Relaxed structures from a DFT study of interstitial O near the interface of amorphous ZrO2 on amorphous Al2O3

They can include metastable forms and reference structures, such as a clean host or a free molecule. Learned potentials proposed many of the starting structures, and made any amorphous part.

A periodic cell (Al52O159Zr40), relaxed in r2SCAN:
251
Lattice="11 0 0 0 11 0 0 0 23.5601" pbc="T T T"
O 2.661 2.801 0.042
O 0.665 4.517 0.13
Zr 10.991 6.561 0.143
Al 3.265 7.121 0.089
Zr 1.104 9.462 0.404
O 9.588 3.084 0.5
O 3.718 5.393 0.544
O 7.065 7.231 0.524
O 2.29 0.155 0.602
Zr 4.582 2.301 0.577
Zr 8.117 1.772 0.822
O 10.088 8.287 1.05
Zr 4.46 10.008 1.013
Zr 8.023 8.895 1.066
O 1.645 7.54 1.277
O 4.366 7.761 1.411
O 8.58 10.923 1.449
O 7.42 4.965 1.597
O 0.773 1.9 1.708
O 6.295 9.816 1.723
Zr 5.344 5.809 1.885
O 4.36 1.02 2.062
O 5.001 3.68 2.08
O 10.191 5.863 2.114
Zr 10.98 3.797 2.151
O 0.745 9.788 2.412
O 6.957 1.624 2.609
O 3.305 9.848 2.68
Zr 2.059 0.578 2.79
O 1.6 4.309 3.058
Zr 10.636 8.015 3.061
O 8.479 8.918 3.117
Zr 2.958 7.918 3.238
Zr 8.27 5.327 3.408
O 3.928 6.134 3.378
O 6.633 6.691 3.381
Zr 7.413 10.776 3.424
O 9.476 3.585 3.575
Zr 5.181 2.373 3.675
O 1.249 7.019 3.911
O 3.267 1.609 4.131
O 9.043 0.703 4.244
O 6.933 3.917 4.251
O 9.379 6.942 4.403
O 0.966 0.725 4.489
O 6.059 9.579 4.462
Zr 2.625 5 4.6
O 4.378 3.917 4.731
Zr 7.45 7.944 4.886
Zr 8.356 2.496 5.047
O 10.917 8.942 4.964
O 3.421 8.412 5.135
O 6.465 1.454 5.183
Zr 10.405 10.804 5.544
O 1.781 3.404 5.641
O 7.51 5.98 5.722
O 8.498 9.607 5.681
Zr 2.324 1.416 5.993
Zr 5.798 4.783 6.006
Zr 10.883 7.147 6.086
Zr 4.758 9.456 6.148
O 1.587 5.926 6.182
O 4.146 0.429 6.287
O 10.048 1.965 6.29
O 10.177 5.168 6.297
O 4.153 5.947 6.463
O 7.722 3.448 6.741
O 6.48 8.315 6.667
O 1.303 10.855 6.793
O 4.855 3.271 7.205
Zr 0.728 4.131 7.223
Zr 5.755 1.428 7.439
O 1.086 8.095 7.469
O 7.788 0.805 7.634
Zr 8.484 5.242 7.555
Zr 7.806 9.692 7.593
O 9.929 10.461 7.599
Zr 2.863 6.915 7.706
O 9.375 7.316 7.668
O 1.581 2.335 7.918
O 5.819 10.37 7.931
O 6.418 5.307 7.99
O 3.744 8.764 7.97
Zr 9.55 1.621 8.259
O 10.007 3.743 8.443
Zr 0.755 9.88 8.475
O 1.528 5.46 8.563
O 3.986 1.02 8.88
Zr 5.091 4.225 9.046
O 6.183 2.427 9.23
O 4.094 6.072 9.432
O 0.015 0.759 9.528
O 8.404 9.293 9.502
Zr 4.318 10.066 9.543
O 8.593 5.59 9.589
Zr 2.254 1.79 9.79
O 3.21 3.662 9.795
O 2.201 10.441 9.843
Zr 9.482 7.452 9.918
O 8.93 2.178 10.135
O 0.066 8.726 10.066
O 5.799 8.512 10.154
O 2.298 7.43 10.29
Zr 2.112 5.353 10.511
O 0.819 3.713 10.642
Zr 9.61 4.059 10.627
O 5.846 10.97 10.684
Zr 5.645 1.905 11.128
O 5.604 4.062 11.082
O 10.675 6.076 11.093
Zr 4.496 7.287 11.083
Zr 7.293 9.626 11.196
Zr 10.191 0.855 11.469
O 3.723 1.607 11.453
O 3.698 9.135 11.464
O 8.475 7.861 11.608
Zr 1.579 8.967 11.585
O 1.299 1.442 11.764
O 8.221 0.352 11.944
O 8.261 4.473 12.152
O 3.265 5.928 12.203
O 6.192 6.583 12.206
O 10.183 2.731 12.283
Al 6.539 4.851 12.284
O 10.951 10.113 12.304
Al 0.892 3.175 12.368
Al 2.754 1.229 12.913
Al 10.794 6.294 12.872
O 6.483 2.123 12.957
O 1.154 7.469 13.029
Al 7.574 7.362 13.126
O 0.705 4.794 13.197
O 6.977 9.113 13.171
O 2.125 10.472 13.389
Al 8.12 1.35 13.528
O 2.238 2.908 13.537
O 9.13 6.329 13.691
O 4.257 0.649 13.828
Al 2.77 6.598 13.808
O 9.819 0.743 13.87
O 6.639 4.648 14.044
Al 8.424 4.564 14.137
O 3.574 8.196 14.131
Al 0.331 10.681 14.057
Al 5.629 1.538 14.423
Al 3.592 10.016 14.417
O 8.653 2.832 14.465
O 7.041 0.475 14.731
O 4.395 5.883 14.658
Al 1.539 4.081 14.829
Al 6.874 9.704 14.842
O 6.795 7.324 14.903
O 0.866 1.198 15.065
Al 10.231 2.126 15.089
O 1.959 5.824 15.243
Al 4.931 7.549 15.177
Al 5.416 4.638 15.295
O 5.2 9.503 15.43
O 10.83 9.641 15.391
O 5.215 2.851 15.541
O 10.841 3.834 15.472
O 8.25 9.175 15.818
O 3.047 10.761 15.94
O 8.438 5.207 15.962
Al 8.222 7.303 16.077
Al 2.195 1.312 16.218
O 2.39 3.177 16.155
O 9.996 7.072 16.379
O 9.653 1.23 16.508
Al 9.348 10.424 16.523
Al 10.241 5.173 16.604
Al 0.064 8.453 16.678
O 4.349 7.386 16.844
O 5.86 4.9 17.048
Al 2.236 6.236 16.984
Al 4.364 10.29 17.146
Al 5.478 2.431 17.307
O 1.629 7.905 17.325
O 5.253 0.763 17.364
O 7.229 2.837 17.511
Al 7.647 4.636 17.493
O 0.711 5.469 17.537
Al 8.495 1.649 17.739
O 7.375 7.151 17.661
O 10.362 9.699 17.808
O 8.034 10.961 17.78
O 2.461 1.525 17.926
Al 2.513 3.376 17.937
Al 5.641 7.641 17.983
O 9.568 4.338 18.096
O 3.18 5.196 18.066
O 5.588 9.367 18.178
O 2.999 10.045 18.372
O 4.362 3.187 18.545
Al 4.897 5.014 18.605
Al 2.145 8.637 18.86
Al 6.978 10.163 18.886
O 1.171 3.525 19.149
Al 0.132 5.025 19.219
O 7.594 5.081 19.238
O 9.072 2.044 19.328
O 5.336 6.612 19.349
Al 2.704 0.475 19.433
Al 7.994 6.906 19.446
Al 10.709 10.368 19.416
O 9.726 6.809 19.631
O 7.696 8.775 19.706
O 0.875 0.611 19.753
Al 8.794 3.821 19.785
O 0.685 8.964 19.82
O 3.039 7.878 20.145
O 1.095 6.234 20.151
O 6.77 0.278 20.284
Al 1.022 2.279 20.405
O 5.295 4.452 20.402
O 2.779 1.963 20.461
Al 3.888 3.297 20.494
Al 10.979 7.54 20.574
O 9.468 10.772 20.573
Al 8.254 1.26 20.739
O 10.246 4.232 20.727
O 3.756 10.545 20.736
Al 2.64 6.301 21.004
O 5.412 1.947 21.098
O 7.869 3.057 21.126
Al 5.69 6.066 21.173
O 7.262 6.905 21.185
O 2.864 4.533 21.32
Al 5.308 0.098 21.434
Al 7.256 8.638 21.413
Al 3.934 8.81 21.388
O 5.656 9.282 21.747
Al 6.362 3.449 21.882
O 4.29 6.93 21.936
O 0.434 2.397 22.1
O 4.585 2.751 22.053
O 0.008 8.059 22.278
Al 9.518 10.59 22.319
O 8.441 0.964 22.504
Al 10.3 3.841 22.534
O 6.344 5.058 22.602
O 8.386 9.262 22.602
O 1.913 6.361 22.665
O 9.369 5.496 22.934
O 3.081 8.914 23.043
Al 2.437 4.539 23.124
O 0.032 10.944 23.098
O 4.996 0.404 23.175
Al 1.222 1.536 23.532
O 6.54 2.627 23.505
Al 7.71 5.691 23.521

A periodic cell (Al52O159Zr40, charge +1, net moment 1 μB), relaxed in r2SCAN:
251
Lattice="11 0 0 0 11 0 0 0 23.5601" pbc="T T T"
O 0.704 4.489 0.14
Al 3.283 7.105 0.078
Zr 0.018 6.537 0.164
Zr 4.622 2.268 0.442
Zr 1.123 9.436 0.384
O 9.622 3.094 0.527
O 3.728 5.379 0.546
O 2.326 0.123 0.594
O 7.084 7.222 0.553
Zr 8.137 1.797 0.843
Zr 4.475 9.967 1.029
O 10.094 8.277 1.055
Zr 8.034 8.896 1.058
O 1.663 7.52 1.28
O 4.372 7.75 1.413
O 8.581 10.933 1.465
O 7.442 4.95 1.589
O 0.853 1.911 1.671
O 6.304 9.796 1.758
Zr 5.352 5.785 1.879
O 4.335 1.082 2.011
O 5.01 3.67 2.021
O 10.213 5.842 2.121
Zr 0.001 3.776 2.155
O 0.793 9.768 2.411
O 6.968 1.617 2.63
O 3.364 9.856 2.725
Zr 2.098 0.572 2.771
O 1.628 4.295 3.057
Zr 10.646 8.025 3.055
O 8.492 8.916 3.124
Zr 2.964 7.917 3.243
Zr 8.291 5.316 3.382
O 3.933 6.136 3.378
O 6.646 6.668 3.389
Zr 7.42 10.762 3.421
Zr 5.18 2.381 3.603
O 9.485 3.562 3.57
O 1.254 7.023 3.908
O 3.307 1.571 4.141
O 6.948 3.919 4.239
O 9.041 0.696 4.274
O 9.379 6.934 4.403
O 0.987 0.722 4.484
O 6.066 9.572 4.478
Zr 2.635 4.999 4.592
O 4.391 3.913 4.703
Zr 7.445 7.929 4.886
Zr 8.345 2.494 5.048
O 10.92 8.945 4.955
O 6.454 1.467 5.204
O 3.429 8.372 5.174
Zr 10.425 10.799 5.532
O 1.795 3.389 5.639
O 8.514 9.579 5.7
O 7.487 5.984 5.755
Zr 2.351 1.415 5.978
Zr 5.798 4.749 5.99
Zr 10.844 7.128 6.064
O 1.538 5.907 6.154
Zr 4.768 9.449 6.153
O 4.16 0.421 6.335
O 10.063 1.998 6.303
O 10.131 5.152 6.298
O 4.117 5.895 6.468
O 7.66 3.45 6.742
O 6.481 8.317 6.682
O 1.344 10.845 6.798
O 4.829 3.249 7.206
Zr 0.689 4.096 7.185
Zr 5.784 1.43 7.414
O 1.053 8.094 7.429
O 7.817 0.795 7.636
Zr 8.446 5.231 7.563
Zr 2.823 6.918 7.638
Zr 7.828 9.674 7.598
O 9.969 10.453 7.593
O 9.347 7.305 7.686
O 1.577 2.321 7.933
O 6.372 5.319 8.01
O 3.733 8.753 7.973
O 5.841 10.371 7.965
Zr 9.584 1.597 8.261
O 9.977 3.737 8.45
O 1.511 5.427 8.521
Zr 0.802 9.875 8.45
O 4.026 1.014 8.964
Zr 5.05 4.223 9.027
O 6.187 2.459 9.229
O 0.041 0.724 9.544
O 3.989 6.141 9.46
O 8.47 9.316 9.522
Zr 4.344 10.023 9.543
O 8.557 5.584 9.607
Zr 2.25 1.764 9.801
O 3.183 3.674 9.804
Zr 9.459 7.422 9.906
O 2.224 10.431 9.871
O 8.956 2.146 10.14
O 1.997 7.498 10.075
O 5.886 8.488 10.147
O 0.104 8.666 10.086
Zr 2.048 5.327 10.466
O 0.806 3.691 10.631
Zr 9.591 4.045 10.626
O 5.796 10.923 10.804
Zr 5.604 1.893 11.091
O 5.563 4.114 11.076
O 10.677 6.046 11.07
Zr 4.708 7.177 11.096
Zr 7.346 9.648 11.21
O 3.681 8.915 11.351
Zr 10.194 0.88 11.477
O 3.698 1.645 11.491
O 8.499 7.854 11.612
Zr 1.562 8.992 11.624
O 1.283 1.453 11.787
O 8.217 0.379 11.95
O 3.196 6.064 12.109
O 8.266 4.436 12.168
O 6.273 6.528 12.247
O 10.181 2.752 12.293
Al 6.554 4.764 12.321
O 10.942 10.112 12.301
Al 0.888 3.193 12.373
Al 2.73 1.267 12.943
O 6.449 2.165 12.93
Al 10.782 6.289 12.855
O 1.116 7.491 13.015
O 0.726 4.819 13.179
Al 7.629 7.355 13.152
O 7.021 9.103 13.17
O 2.145 10.459 13.322
Al 8.11 1.377 13.523
O 2.237 2.946 13.537
O 9.14 6.311 13.687
Al 2.743 6.619 13.784
O 4.2 0.715 13.909
O 9.819 0.755 13.861
O 6.637 4.629 14.083
O 3.566 8.196 14.091
Al 0.315 10.68 14.062
Al 8.427 4.563 14.181
Al 5.616 1.596 14.421
Al 3.583 10.014 14.38
O 8.648 2.829 14.478
O 7.016 0.506 14.703
O 4.394 5.891 14.653
Al 1.539 4.085 14.842
Al 6.882 9.736 14.825
O 6.812 7.324 14.908
O 0.894 1.19 15.031
Al 10.236 2.127 15.087
Al 4.941 7.563 15.139
O 1.952 5.837 15.233
Al 5.416 4.649 15.343
O 5.193 9.511 15.332
O 10.824 9.644 15.391
O 10.83 3.847 15.456
O 5.24 2.858 15.617
O 8.232 9.211 15.836
O 2.958 10.627 15.926
O 8.437 5.219 15.975
Al 8.221 7.342 16.102
Al 2.211 1.264 16.215
O 2.373 3.154 16.159
O 9.992 7.091 16.376
O 9.678 1.244 16.519
Al 10.221 5.183 16.609
Al 9.315 10.446 16.581
Al 0.058 8.472 16.684
O 4.354 7.573 16.821
Al 2.182 6.229 16.981
O 5.093 0.65 17.063
O 5.86 4.987 17.072
Al 4.248 9.982 17.071
O 1.614 7.901 17.343
Al 5.518 2.383 17.4
O 7.252 2.883 17.512
Al 7.637 4.7 17.527
O 0.687 5.469 17.538
O 7.397 7.157 17.682
O 8.032 0.022 17.816
Al 8.537 1.704 17.763
O 10.358 9.703 17.821
O 2.538 1.497 17.911
Al 2.546 3.357 17.941
O 3.183 5.215 18.021
Al 5.674 7.653 17.993
O 9.559 4.364 18.112
O 5.599 9.377 18.114
O 2.996 10.001 18.397
O 5.593 0.846 18.484
O 4.373 3.209 18.549
Al 4.878 5.018 18.625
Al 2.119 8.611 18.899
Al 6.835 10.354 18.92
O 1.176 3.51 19.123
Al 0.154 5.005 19.224
O 7.604 5.135 19.278
O 5.307 6.62 19.346
Al 2.736 0.467 19.431
O 9.117 2.075 19.353
Al 10.706 10.369 19.431
Al 7.996 6.991 19.48
O 0.893 0.606 19.717
O 9.716 6.883 19.675
O 7.595 8.883 19.687
Al 8.795 3.858 19.799
O 0.677 8.968 19.853
O 1.118 6.226 20.15
O 3.04 7.895 20.185
Al 1.02 2.267 20.383
O 5.318 4.449 20.431
O 6.779 0.364 20.48
O 2.772 1.972 20.451
Al 3.969 3.213 20.577
Al 0 7.536 20.613
O 9.484 10.795 20.596
O 10.257 4.249 20.737
Al 8.302 1.291 20.777
O 3.756 10.604 20.77
Al 2.678 6.289 21.012
O 7.849 3.058 21.102
Al 5.71 6.09 21.174
O 7.247 6.991 21.195
O 2.952 4.503 21.341
Al 7.216 8.742 21.4
Al 3.948 8.856 21.404
Al 5.262 0.28 21.492
O 5.054 2.236 21.607
O 5.625 9.343 21.801
Al 6.369 3.458 21.862
O 4.304 6.929 21.949
O 0.435 2.386 22.083
O 0.057 8.057 22.317
Al 9.539 10.612 22.34
O 8.534 1.032 22.543
Al 10.33 3.832 22.543
O 6.358 5.071 22.594
O 8.384 9.301 22.607
O 1.928 6.33 22.66
O 9.393 5.489 22.943
Al 2.464 4.523 23.113
O 3.081 8.902 23.052
O 0.072 10.942 23.095
O 5.082 0.375 23.258
O 2.735 2.752 23.439
Al 1.256 1.504 23.492
O 6.58 2.695 23.522
Al 7.727 5.693 23.519

A periodic cell (Al52O159Zr40, charge +1, net moment 1 μB), relaxed in r2SCAN:
251
Lattice="11 0 0 0 11 0 0 0 23.5601" pbc="T T T"
O 0.67 4.495 0.142
Al 3.228 7.097 0.13
Zr 10.983 6.539 0.162
Zr 4.6 2.272 0.423
Zr 1.069 9.442 0.379
O 9.575 3.099 0.544
O 2.281 0.121 0.58
O 3.694 5.38 0.56
O 7.027 7.216 0.576
Zr 8.1 1.788 0.836
O 10.036 8.271 1.042
Zr 7.985 8.899 1.049
Zr 4.43 9.987 1.043
O 1.601 7.514 1.305
O 4.332 7.749 1.449
O 8.554 10.92 1.437
O 7.411 4.95 1.609
O 0.821 1.917 1.665
O 6.262 9.805 1.756
Zr 5.332 5.793 1.891
O 4.309 1.064 1.98
O 4.981 3.659 2.019
O 10.18 5.842 2.117
Zr 10.976 3.78 2.157
O 0.731 9.784 2.395
O 6.938 1.597 2.611
O 3.309 9.854 2.734
Zr 2.059 0.579 2.764
Zr 10.61 8.036 3.039
O 1.606 4.299 3.054
O 8.459 8.91 3.115
Zr 2.936 7.913 3.275
Zr 8.27 5.31 3.403
O 3.906 6.128 3.39
O 6.612 6.661 3.407
Zr 7.407 10.756 3.445
Zr 5.17 2.366 3.59
O 9.476 3.572 3.586
O 1.208 7.04 3.939
O 3.294 1.565 4.12
O 9.053 0.703 4.229
O 6.93 3.893 4.236
O 9.363 6.935 4.397
O 0.977 0.72 4.483
O 6.039 9.545 4.467
Zr 2.639 4.962 4.592
O 4.388 3.887 4.71
Zr 7.436 7.92 4.883
O 10.884 8.95 4.947
Zr 8.344 2.481 5.044
O 6.476 1.423 5.18
O 3.411 8.354 5.196
Zr 10.409 10.805 5.526
O 1.782 3.365 5.631
O 7.5 5.955 5.731
O 8.47 9.628 5.671
Zr 2.355 1.397 5.974
Zr 5.804 4.734 5.991
Zr 10.88 7.115 6.024
O 1.565 5.885 6.147
Zr 4.772 9.438 6.152
O 4.172 0.411 6.311
O 10.049 1.964 6.299
O 10.151 5.149 6.295
O 4.136 5.883 6.469
O 7.67 3.435 6.737
O 6.487 8.293 6.677
O 1.351 10.829 6.789
O 4.849 3.235 7.206
Zr 0.703 4.086 7.191
Zr 5.79 1.41 7.421
O 1.057 8.077 7.415
Zr 8.464 5.225 7.553
Zr 2.839 6.908 7.632
Zr 7.838 9.651 7.594
O 9.974 10.431 7.585
O 7.818 0.775 7.664
O 9.336 7.308 7.666
O 1.59 2.306 7.921
O 5.847 10.346 7.945
O 6.391 5.309 8.004
O 3.739 8.743 7.972
Zr 9.588 1.576 8.267
O 9.994 3.714 8.441
Zr 0.817 9.859 8.444
O 1.519 5.425 8.518
O 4.038 0.991 8.927
Zr 5.072 4.21 9.031
O 6.201 2.443 9.23
O 0.056 0.705 9.538
O 4.01 6.133 9.453
O 8.496 9.302 9.516
Zr 4.362 10.008 9.539
O 8.59 5.568 9.596
Zr 2.275 1.755 9.787
O 3.202 3.671 9.775
Zr 9.487 7.41 9.889
O 2.244 10.421 9.865
O 8.979 2.132 10.149
O 2.017 7.496 10.065
O 5.91 8.476 10.135
O 0.128 8.656 10.089
Zr 2.066 5.32 10.458
O 0.842 3.665 10.627
Zr 9.62 4.029 10.626
O 5.836 10.915 10.771
Zr 5.648 1.877 11.099
O 5.582 4.095 11.079
O 10.713 6.02 11.058
Zr 4.74 7.163 11.087
Zr 7.376 9.631 11.203
O 3.709 8.907 11.348
Zr 10.232 0.862 11.482
O 3.729 1.653 11.453
O 8.533 7.83 11.598
Zr 1.595 8.981 11.629
O 1.328 1.426 11.78
O 8.259 0.353 11.955
O 3.212 6.074 12.085
O 8.294 4.417 12.162
O 6.308 6.504 12.232
O 10.225 2.738 12.295
Al 6.581 4.74 12.325
O 10.995 10.109 12.313
Al 0.937 3.166 12.373
Al 10.814 6.269 12.841
Al 2.789 1.234 12.92
O 6.514 2.156 12.922
O 1.134 7.481 12.998
Al 7.662 7.331 13.14
O 0.785 4.808 13.166
O 7.063 9.079 13.154
O 2.178 10.465 13.405
Al 8.158 1.358 13.527
O 2.28 2.913 13.546
O 9.178 6.284 13.677
O 4.314 0.644 13.775
Al 2.772 6.622 13.767
O 9.862 0.748 13.865
O 6.664 4.587 14.087
O 3.566 8.2 14.112
Al 0.365 10.685 14.082
Al 8.456 4.55 14.19
Al 5.664 1.551 14.386
Al 3.67 10.023 14.441
O 8.683 2.818 14.483
O 4.431 5.854 14.561
O 7.059 0.478 14.7
Al 1.571 4.128 14.827
Al 6.905 9.704 14.81
O 6.84 7.292 14.886
O 0.908 1.213 15.061
Al 10.268 2.133 15.097
Al 4.949 7.536 15.13
O 2 5.869 15.226
Al 5.407 4.605 15.313
O 5.243 9.448 15.335
O 10.864 9.65 15.411
O 10.863 3.866 15.451
O 5.238 2.779 15.599
O 8.254 9.197 15.827
O 3.182 10.885 15.946
O 8.464 5.209 15.977
O 2.43 3.24 16.147
Al 8.217 7.34 16.102
Al 2.237 1.396 16.192
O 9.99 7.099 16.386
O 9.699 1.24 16.519
Al 10.276 5.222 16.601
Al 9.335 10.438 16.566
Al 0.077 8.464 16.703
O 4.292 7.293 16.78
Al 2.348 6.303 16.974
O 5.849 4.883 17.059
Al 4.264 10.405 17.313
Al 5.545 2.407 17.381
O 1.639 7.934 17.367
O 7.285 2.876 17.542
Al 7.643 4.697 17.507
O 0.771 5.523 17.498
O 5.409 0.712 17.63
O 7.32 7.158 17.645
O 8.039 0.019 17.798
Al 8.559 1.69 17.76
O 10.341 9.684 17.828
O 2.519 1.591 17.896
Al 2.545 3.433 17.945
Al 5.565 7.618 17.955
O 9.615 4.438 18.129
O 3.209 5.189 18.088
O 5.454 9.332 18.129
O 2.83 10.115 18.378
O 4.412 3.16 18.605
Al 4.913 4.976 18.658
Al 6.756 10.367 18.802
Al 2.092 8.67 18.927
O 1.165 3.561 19.095
Al 0.17 5.046 19.165
O 9.15 2.112 19.338
O 7.595 5.139 19.252
O 5.31 6.599 19.342
Al 2.554 0.596 19.405
Al 7.928 7.025 19.442
Al 10.658 10.392 19.424
O 0.74 0.732 19.639
O 7.527 8.922 19.621
O 9.644 6.956 19.68
Al 8.811 3.89 19.789
O 0.653 9.017 19.893
O 4.229 0.101 20.147
O 3.035 7.849 20.143
O 1.05 6.255 20.166
O 6.775 0.486 20.291
Al 0.875 2.374 20.388
O 2.626 2.032 20.518
O 5.3 4.452 20.464
Al 3.918 3.198 20.591
Al 10.942 7.575 20.613
O 9.44 10.797 20.601
Al 8.308 1.318 20.73
O 10.29 4.221 20.733
Al 2.62 6.277 20.997
O 3.167 10.418 20.965
O 7.854 3.09 21.095
Al 5.683 6.102 21.179
O 7.192 7.034 21.167
O 2.928 4.522 21.35
Al 7.151 8.78 21.327
Al 5.396 0.379 21.467
Al 3.896 8.749 21.453
O 5.039 2.274 21.636
O 5.54 9.435 21.632
Al 6.363 3.494 21.853
O 4.287 6.95 21.968
O 0.354 2.381 22.118
O 0.02 8.067 22.326
Al 9.466 10.614 22.344
O 8.43 1.024 22.513
Al 10.283 3.836 22.559
O 6.348 5.098 22.598
O 8.283 9.314 22.584
O 1.901 6.34 22.665
O 9.354 5.488 22.937
Al 2.433 4.527 23.119
O 3.051 8.873 23.101
O 0.002 10.938 23.102
O 5.061 0.364 23.216
O 2.705 2.757 23.439
Al 1.22 1.506 23.483
O 6.558 2.72 23.521
Al 7.702 5.695 23.549
